CsCl-type SrCd, r2SCAN-relaxed structure
functional: r2SCAN
ρλ at constant λ: 13.9 ×10⁻¹⁶ Ω m²